Simulation summary

[PET-OMat-S (machine-learned potential)] NbWMo6 [P4/mmm]: C44 = 90.46 GPa, isotropic Poisson ratio (VRH) = 0.308, longitudinal sound velocity v_l (polycrystalline) = 5.945 km/s, polycrystalline shear wave velocity = 3.131 km/s, Debye temperature from elastic wave velocities = 412.7 K
[SevenNet-0 (machine-learned potential)] NiCu4Al2 [R-3m]: C44 = 43.02 GPa, isotropic Poisson ratio (VRH) = 0.342, longitudinal sound velocity v_l (polycrystalline) = 4.923 km/s, polycrystalline shear wave velocity = 2.411 km/s, Debye temperature from elastic wave velocities = 346.6 K
[DFT-r2SCAN] TaNbNiAl [F-43m]: C44 = 22.56 GPa, isotropic Poisson ratio (VRH) = 0.434, longitudinal sound velocity v_l (polycrystalline) = 4.476 km/s, polycrystalline shear wave velocity = 1.529 km/s, Debye temperature from elastic wave velocities = 208.0 K
[PET-OMat-S (machine-learned potential)] Au3Cu4Si [P4/mmm]: C44 = 34.19 GPa, isotropic Poisson ratio (VRH) = 0.419, longitudinal sound velocity v_l (polycrystalline) = 3.578 km/s, polycrystalline shear wave velocity = 1.334 km/s, Debye temperature from elastic wave velocities = 185.3 K
[BEEF-vdW] CrRu3 [Pm-3m]: C44 = 215.5 GPa, isotropic Poisson ratio (VRH) = 0.264, longitudinal sound velocity v_l (polycrystalline) = 6.698 km/s, polycrystalline shear wave velocity = 3.792 km/s, Debye temperature from elastic wave velocities = 527.5 K
[MACE-MPA-0 (machine-learned potential)] Ba2Al2P2O [I4/mmm]: C44 = 5.50 GPa, isotropic Poisson ratio (VRH) = 0.369, longitudinal sound velocity v_l (polycrystalline) = 4.022 km/s, polycrystalline shear wave velocity = 1.832 km/s, Debye temperature from elastic wave velocities = 208.3 K
[DFT-PBEsol] Ru2CoPtNi2 [P4mm]: C44 = 174.8 GPa, isotropic Poisson ratio (VRH) = 0.289, longitudinal sound velocity v_l (polycrystalline) = 5.941 km/s, polycrystalline shear wave velocity = 3.238 km/s, Debye temperature from elastic wave velocities = 467.5 K
[DFT-PBEsol] Pb3Cd3S2Se4 [P-3m1]: C44 = 37.27 GPa, isotropic Poisson ratio (VRH) = 0.304, longitudinal sound velocity v_l (polycrystalline) = 3.685 km/s, polycrystalline shear wave velocity = 1.953 km/s, Debye temperature from elastic wave velocities = 224.7 K
[PET-MAD-S 1.6 (machine-learned potential)] Ta4ZrC4 [I4/m]: C44 = 82.35 GPa, isotropic Poisson ratio (VRH) = 0.280, longitudinal sound velocity v_l (polycrystalline) = 5.548 km/s, polycrystalline shear wave velocity = 3.068 km/s, Debye temperature from elastic wave velocities = 437.4 K
[PET-OMat-S (machine-learned potential)] Mg2TaPt4Si3 [P-4m2]: C44 = 22.34 GPa, isotropic Poisson ratio (VRH) = 0.435, longitudinal sound velocity v_l (polycrystalline) = 4.033 km/s, polycrystalline shear wave velocity = 1.364 km/s, Debye temperature from elastic wave velocities = 178.6 K
[MACE-MPA-0 (machine-learned potential)] BaLiBi [P6_3/mmc]: C44 = 21.55 GPa, isotropic Poisson ratio (VRH) = 0.197, longitudinal sound velocity v_l (polycrystalline) = 3.014 km/s, polycrystalline shear wave velocity = 1.852 km/s, Debye temperature from elastic wave velocities = 189.0 K
[SevenNet-0 (machine-learned potential)] Ba2AuO2F [R-3m]: C44 = 8.31 GPa, isotropic Poisson ratio (VRH) = 0.418, longitudinal sound velocity v_l (polycrystalline) = 3.075 km/s, polycrystalline shear wave velocity = 1.156 km/s, Debye temperature from elastic wave velocities = 135.8 K
[PET-OMat-S (machine-learned potential)] CoAgBi6 [R-3]: C44 = 14.15 GPa, isotropic Poisson ratio (VRH) = 0.434, longitudinal sound velocity v_l (polycrystalline) = 2.430 km/s, polycrystalline shear wave velocity = 0.832 km/s, Debye temperature from elastic wave velocities = 92.29 K
[PET-OMat-S (machine-learned potential)] ScNbMn4 [P4/mmm]: C44 = 69.22 GPa, isotropic Poisson ratio (VRH) = 0.307, longitudinal sound velocity v_l (polycrystalline) = 5.849 km/s, polycrystalline shear wave velocity = 3.087 km/s, Debye temperature from elastic wave velocities = 429.3 K
[PET-MAD-S 1.6 (machine-learned potential)] Y4Ag3Cd [P4/mmm]: C44 = 34.96 GPa, isotropic Poisson ratio (VRH) = 0.307, longitudinal sound velocity v_l (polycrystalline) = 3.914 km/s, polycrystalline shear wave velocity = 2.067 km/s, Debye temperature from elastic wave velocities = 237.0 K
[MACE-MPA-0 (machine-learned potential)] K5AuO2Se [P4/mmm]: C44 = 7.45 GPa, isotropic Poisson ratio (VRH) = 0.286, longitudinal sound velocity v_l (polycrystalline) = 3.451 km/s, polycrystalline shear wave velocity = 1.891 km/s, Debye temperature from elastic wave velocities = 204.2 K
[PET-MAD-S 1.6 (machine-learned potential)] Hg5ZnSe3Te3 [P3m1]: C44 = 11.01 GPa, isotropic Poisson ratio (VRH) = 0.358, longitudinal sound velocity v_l (polycrystalline) = 2.870 km/s, polycrystalline shear wave velocity = 1.351 km/s, Debye temperature from elastic wave velocities = 143.5 K
[PET-OMat-S (machine-learned potential)] V4NO [I4_1md]: C44 = 107.1 GPa, isotropic Poisson ratio (VRH) = 0.152, longitudinal sound velocity v_l (polycrystalline) = 6.975 km/s, polycrystalline shear wave velocity = 4.467 km/s, Debye temperature from elastic wave velocities = 636.3 K
[SevenNet-l3i5 (machine-learned potential)] MgCdRh8Zn4Sn2 [I4/mmm]: C44 = 65.10 GPa, isotropic Poisson ratio (VRH) = 0.407, longitudinal sound velocity v_l (polycrystalline) = 4.636 km/s, polycrystalline shear wave velocity = 1.833 km/s, Debye temperature from elastic wave velocities = 249.9 K
[PET-MAD-S 1.6 (machine-learned potential)] Ba4SnCl10 [I4/m]: C44 = 8.85 GPa, isotropic Poisson ratio (VRH) = 0.343, longitudinal sound velocity v_l (polycrystalline) = 3.762 km/s, polycrystalline shear wave velocity = 1.839 km/s, Debye temperature from elastic wave velocities = 194.3 K
[EAM (force field)] Pt4AuNi5 [P4/mmm]: C44 = 79.84 GPa, isotropic Poisson ratio (VRH) = 0.376, longitudinal sound velocity v_l (polycrystalline) = 4.058 km/s, polycrystalline shear wave velocity = 1.810 km/s, Debye temperature from elastic wave velocities = 259.3 K
[PET-MAD-S 1.6 (machine-learned potential)] Ta4SnC2Te [P-6m2]: C44 = 84.14 GPa, isotropic Poisson ratio (VRH) = 0.295, longitudinal sound velocity v_l (polycrystalline) = 4.580 km/s, polycrystalline shear wave velocity = 2.470 km/s, Debye temperature from elastic wave velocities = 325.8 K
[DFT-r2SCAN] TiMnIrSn [F-43m]: C44 = 120.5 GPa, isotropic Poisson ratio (VRH) = 0.280, longitudinal sound velocity v_l (polycrystalline) = 5.635 km/s, polycrystalline shear wave velocity = 3.113 km/s, Debye temperature from elastic wave velocities = 419.6 K
[MACE-MPA-0 (machine-learned potential)] V2Rh2GaAl [P-6m2]: C44 = 9.96 GPa, isotropic Poisson ratio (VRH) = 0.407, longitudinal sound velocity v_l (polycrystalline) = 5.222 km/s, polycrystalline shear wave velocity = 2.071 km/s, Debye temperature from elastic wave velocities = 289.3 K